{"compound": "NiAgSn2Al2", "space_group": "P-6m2", "method": "PET-OMat-S (machine-learned potential)", "compression modulus [GPa]": 65}